{"formula": "O-precovered Ru(0001) (0.25 ML, hcp sites, 2×2)", "case": "surface Ru atom (bonded to 9 Ru, and to F of the adsorbate; 1.2 Å below the adsorbate-free surface's top heavy atom) beside reacted hexafluorobutadiene (split into F (on Ru) and C4F5 (on O and Ru)), coverage 0.99 per nm²", "xc": "r²SCAN on r²SCAN+rVV10 geometries", "remark": "other products may be lower", "Bader effective charge of ruthenium in the ground state [e]": 0.15, "Bader charge on core-ionised Ru, counting the hole's positive charge [e]": -0.14}